Calculated properties

Calculations on the F-43m BP host with germanium incorporated at 1.56% of the boron lattice positions (6.7×10²⁰ cm⁻³) (neutral dopants arranged periodically, fixed undoped r2SCAN cell, without spin-orbit interaction) with TASK on r²SCAN geometries (remark: not checked against measurements) yield a band velocity relative to the undoped band's (corrected for the array's band folding, at the Fermi surface) of 1.01, a spectral weight kept by the unfolded band (at the Fermi surface) of 87 %, a share of the band on Ge (at the Fermi surface) of 4.2 % and a share of the band on the replaced atom before doping (at the Fermi surface) of 0.6 %.
With DFT-r2SCAN, we obtain for Nb-doped MgZnO2 (Pmc2₁) with 3.12% of the Mg sites replaced by Nb (6.6×10²⁰ cm⁻³) (ordered alloy supercell, periodic charge-neutral doping, pristine r2SCAN lattice constants, SOC not included) (remark: not checked against measurements) a band velocity relative to the undoped band's (corrected for the array's band folding, at the Fermi surface) of 0.99, a spectral weight kept by the unfolded band (at the Fermi surface) of 98 %, a share of the band on Nb (at the Fermi surface) of 1.2 % and a share of the band on the replaced atom before doping (at the Fermi surface) of 0.3 %.
Calculations on InAlP2 (P-4m2) with Zn on 3.12% of the In sites (3.4×10²⁰ cm⁻³) (ordered alloy, periodic array of neutral dopants, at the undoped r2SCAN lattice, no spin-orbit coupling) with LAK on r²SCAN geometries (remark: not checked against measurements) yield a band velocity relative to the undoped band's (corrected for the array's band folding, at the Fermi surface) of 0.97, a spectral weight kept by the unfolded band (at the Fermi surface) of 85 %, a share of the band on Zn (at the Fermi surface) of 3.0 % and a share of the band on the replaced atom before doping (at the Fermi surface) of 0.5 %.
With HSE06 on r²SCAN geometries, we obtain for wurtzite CdS (P6₃mc) containing 1.2×10²¹ cm⁻³ of Br on the S site (6.25% substitution) (without spin-orbit coupling, r2SCAN+rVV10 cell size and shape kept as before doping, periodically spaced neutral dopants) (remark: not checked against measurements) a band velocity relative to the undoped band's (corrected for the array's band folding, at the Fermi surface) of 1.01, a spectral weight kept by the unfolded band (at the Fermi surface) of 96 %, a share of the band on Br (at the Fermi surface) of 3.1 % and a share of the band on the replaced atom before doping (at the Fermi surface) of 3.4 %.
Calculations on Zr-doped Zn2SnO4 (P4122) with 6.25% of the Sn sites substituted (7.7×10²⁰ cm⁻³) (neutral dopants arranged periodically, fixed undoped r2SCAN cell, without spin-orbit interaction) with DFT-r2SCAN (remark: not checked against measurements) yield a band velocity relative to the undoped band's (corrected for the array's band folding, conduction band, at the level that one electron per dopant would reach) of 0.99, a spectral weight kept by the unfolded band (conduction band, at the level that one electron per dopant would reach) of 97 %, a share of the band on Zr (conduction band, at the level that one electron per dopant would reach) of 0.2 % and a share of the band on the replaced atom before doping (conduction band, at the level that one electron per dopant would reach) of 1.3 %.